{"compound": "CH2C(O)O* + O* → CHC(O)O* + OH* step on the (100) surface of Rh", "method": "optB88-vdW//rev-vdW-DF2", "remark": "not checked against measurements", "reaction energy relative to isolated adsorbed species, without coadsorbate interactions [eV]": 0.16}